DFT results

Ag<sub>2</sub>BeSiTe<sub>4</sub> (I-4, tetragonal)
functional: r2SCAN+rVV10
modulus of elasticity in shear: 20 GPa
Young's modulus E: 52 GPa

Mo<sub>3</sub>N<sub>2</sub> (P6<sub>3</sub>/mmc, hexagonal)
functional: r2SCAN meta-GGA
formation enthalpy: -0.43 eV atom⁻¹

Cs<sub>2</sub>Li<sub>4</sub>NaSbTe<sub>2</sub> (R3m, rhombohedral)
functional: HSE06+D3
magnetization M: 0.00 Bohr magnetons per atom

SrPdO3 (Pnma)
functional: HSE06 hybrid DFT
computed bandgap energy: 1.27 eV

Ga<sub>2</sub>Os<sub>5</sub>Si<sub>6</sub> (I4<sub>1</sub>22, tetragonal)
functional: r2SCAN+rVV10
magnetization M: 0.00 Bohr magnetons per atom

pyrochlore Nd<sub>2</sub>O<sub>7</sub>Pt<sub>2</sub>
functional: HSE06 hybrid DFT
remark: 4f levels left out
computed smallest valence-to-conduction band separation at the same k-point: 3.14 eV
computed band gap including spin-orbit coupling: 2.60 eV

Ca<sub>4</sub>MgSe<sub>4</sub>Te (I4/m, tetragonal)
functional: r2SCAN+rVV10
formation enthalpy: -2.04 eV atom⁻¹

GeMnRh (Pnma, orthorhombic)
functional: r2SCAN meta-GGA
density: 8.57 g/cm3
decomposition energy ΔE<sub>d</sub> (compound minus competing phases): 23 meV/atom
atomization energy per atom: 4.69 eV atom⁻¹
DOS at the Fermi level: 0.26 per eV per atom

PdSnTe<sub>3</sub> (Pnma, orthorhombic)
functional: r2SCAN+rVV10
formation enthalpy: -0.26 eV atom⁻¹

AuLi<sub>2</sub>Pd (Fm-3m, cubic)
functional: r2SCAN meta-GGA
formation enthalpy: -0.49 eV atom⁻¹

Y5Hf3N8 (R-3m)
functional: r2SCAN meta-GGA
formation enthalpy: -1.97 eV atom⁻¹

Ti8C4H (R-3m)
functional: r2SCAN meta-GGA
magnetization M: 0.00 Bohr magnetons per atom

Al<sub>2</sub>Cu<sub>3</sub>Ga<sub>2</sub> (P4/mmm, tetragonal)
functional: r2SCAN meta-GGA
formation enthalpy: -0.13 eV atom⁻¹

Cs3Li2CuSeS2 (Pmma), (001) surface
functional: HSE06, as a correction to r2SCAN+rVV10
ionization potential from the HSE06 hybrid functional: 2.99 eV
E<sub>vac</sub> − E<sub>CBM</sub> (HSE06, most stable face): 0.09 eV

Cu4ZnS3 (I-4m2)
functional: HSE06 hybrid DFT
computed bandgap energy: 0.90 eV

AuInTi (F-43m, cubic)
functional: r2SCAN meta-GGA
volume per atom: 20.7 Å^3/atom

N<sub>5</sub>NbTi<sub>4</sub> (C2/m, monoclinic), hydrogen interstitial
functional: r2SCAN meta-GGA
change in the cell's net magnetic moment due to a single hydrogen interstitial: 0.00 μ_B

La<sub>3</sub>Si<sub>2</sub> (P4/mbm, tetragonal), elements: metals
functional: r2SCAN meta-GGA
remark: another defect is cheaper
lowest energy change on exchanging the positions of two dissimilar atoms: 2.50 eV

AuCsGa<sub>2</sub>S<sub>4</sub> (001) surface (P2/m, monoclinic)
functional: r2SCAN+rVV10
γ<sub>surf</sub>: 0.19 J m⁻²

Th5N6 (C2/m)
functional: r2SCAN meta-GGA
volume per atom: 17.3 Å^3/atom

NaPaSb<sub>2</sub> (R-3m, rhombohedral)
functional: HSE06 hybrid DFT
computed bandgap energy: 1.29 eV

B<sub>26</sub>Li<sub>2</sub>Sr<sub>3</sub> (Cmmm, orthorhombic), compare: mixture
functional: RPBE against the same mixture relaxed again
energy above the competing-phase mixture (RPBE): 41 meV/atom

Ba<sub>3</sub>Ir<sub>2</sub>O<sub>9</sub> (R-3c, rhombohedral)
functional: r2SCAN meta-GGA
free energy of adsorption ΔG<sub>ads</sub> of OH: 1.75 eV
OER overpotential: 1.21 V
free energy change from *OH to *O: 0.69 eV
absolute deviation of the OH* → O* reaction free energy from 1.6 eV: 0.91 eV

Ge<sub>3</sub>Ir<sub>5</sub> (031) surface (Pbam, orthorhombic)
functional: r2SCAN meta-GGA
γ<sub>surf</sub>: 1.65 J m⁻²

NaCuO<sub>2</sub> (sodium cuprate(III)) (Cmcm, orthorhombic)
functional: r2SCAN+U+rVV10
bulk modulus B<sub>0</sub>: 61 GPa

Ir<sub>5</sub>La (Imma, orthorhombic)
functional: r2SCAN meta-GGA
density: 17.10 g/cm3
decomposition energy ΔE<sub>d</sub> (compound minus competing phases): 0 meV/atom
atomization energy per atom: 6.96 eV atom⁻¹
DOS at the Fermi level: 0.85 per eV per atom

Na2SiB3 (R-3m)
functional: HSE06 hybrid DFT
computed bandgap energy: 1.57 eV

Br<sub>4</sub>CdIn<sub>2</sub>O<sub>2</sub> (100) surface (P2<sub>1</sub>/c, monoclinic)
functional: r2SCAN+rVV10
γ<sub>surf</sub>: 0.09 J m⁻²

Ba<sub>4</sub>NiO<sub>5</sub> (Immm, orthorhombic)
functional: r2SCAN meta-GGA
modulus of elasticity in shear: 43 GPa
Young's modulus E: 110 GPa

Sr4GeTe2 (Pbam)
functional: r2SCAN+rVV10
volume per atom: 38.1 Å^3/atom

Ca<sub>2</sub>MgPd<sub>13</sub>Si<sub>2</sub> (P4/mmm, tetragonal)
functional: r2SCAN meta-GGA
formation enthalpy: -0.60 eV atom⁻¹

layered lithium chromite (R-3m, rhombohedral)
functional: r2SCAN+U
formation enthalpy: -2.41 eV atom⁻¹